First-principles data

LaPdBi intermetallic in Pmmn; r2SCAN+rVV10; formation energy -1.03 eV atom⁻¹
Ta2O3F4 in Cmcm; r2SCAN+rVV10; atomic volume 13.5 Å³/atom
CeAsH in P63/mmc; r2SCAN+rVV10; formation energy -1.11 eV atom⁻¹
tetragonal BiOCl in P4/nmm; HSE; calculated smallest direct band-gap energy Eg,dir 4.10 eV [experiment: smallest direct gap 3.5 eV (298 K, optical absorption)]